| Formula | Symmetry | System | Method | Remark | Surface energy per unit area [J m⁻²] |
|---|---|---|---|---|---|
| zirconium nitride Zr2N | No. 164 | (10-10) surface plane, 8.5 Å film | LDA | doubtful: it includes the strain energy of another functional's geometry | 2.67 |
| barium iron phosphide BaFeP | No. 129 | (100) surface plane, 5.7 Å film | GGA-PBEsol | - | 1.10 |
| niobium nickel germanide NbNiGe | No. 139 | (001) surface plane, 19.3 Å film | GGA-PBEsol | - | 2.16 |
| lanthanum orthotantalate (LaTaO4) | No. 88 | (001) surface plane, 11.5 Å film | MACE-MPA-0+D3(BJ) (machine-learned potential) | - | 0.98 |
| Mg-Zn-Al compound Mg7Zn2Al2 | No. 12 | (100) surface plane, 10.6 Å film | MACE-MPA-0 (machine-learned potential) | - | 0.77 |
| silver sulfide AgS2 | No. 205 | (001) surface plane, 12.2 Å film | r²SCAN | - | 0.30 |
| Mn-Fe-Co compound MnFe2Co2 | No. 69 | (010) surface plane, 7.9 Å film | r²SCAN | - | 2.13 |
| Nb-Cu compound Nb6Cu7 | No. 166 | (10-11) surface plane, 4.2 Å film | GGA-PBEsol | - | 2.33 |
| CaAs2 | Pnma | (001) surface, 10.4 Å film | r²SCAN | - | 0.74 |
| Nb-V-Mo compound Nb8V2Mo | No. 12 | (100) surface plane, 15.1 Å film | HSE | doubtful: it includes the strain energy of another functional's geometry | 2.72 |
| distrontium silicate (Sr2SiO4) | No. 70 | (010) surface plane, 10.2 Å film | MACE-MPA-0 (machine-learned potential) | - | 1.13 |
| VPt | P4/mmm | (101) surface, 11.0 Å film | PET-OMAD-S (machine-learned potential) | - | 2.33 |
| Hg3Se2Te | No. 9 | (010) surface plane, 20.0 Å film | mBEEF | doubtful: it includes the strain energy of another functional's geometry | 0.12 |
| Mg2Pt4Pd2B | I4/mmm | (101) surface, 9.3 Å film | HSE | doubtful: it includes the strain energy of another functional's geometry | 1.69 |
| indium gallium aluminum phosphide InGaAl3P5 | No. 44 | (100) surface plane, 3.9 Å film | PET-MAD-S 1.6 (machine-learned potential) | - | 0.74 |
| Nb2Rh | I4/mcm | (101) surface, 4.0 Å film | GGA-PBEsol | - | 2.52 |